Simulation summary

According to r2SCAN meta-GGA, Ag on Al's site in RhAl (Pm-3m) has a Bader charge on Ag of -0.11 e, a local magnetic moment on Ag of 0 μB, a V_rel of 4.6 Å3, a shortest silver-rhodium distance of 2.67 Å and a shortest silver-aluminum distance of 2.95 Å.
At the r2SCAN meta-GGA level, interstitial Ag in amorphous W64B20N16 (relaxed from the largest voids, mean over sites) (remark: a learned potential made the glass) shows a Bader partial charge of silver at the transition state of the lowest-activation-energy hop of -0.33 e, a QTAIM atomic volume of Ag at the saddle point of the hop with the smallest migration barrier of 16.3 Å3, a local moment on the Ag atom at the top of the lowest migration barrier of 0 μB and a distance from Ag to its nearest atom at the easiest hop's saddle of 2.26 Å.
According to r2SCAN meta-GGA, interstitial Ag in amorphous Al2O3 (charge 0, mean over cells' lowest sites) (remark: a learned potential made the glass) has a Bader charge of Ag of 0.11 e and a total magnetization of 1 μB.
According to r2SCAN meta-GGA, Ag migration by the interstitial mechanism in CoSi2 (Fm-3m) has a Bader charge of Ag in the lowest-energy configuration of -0.97 e.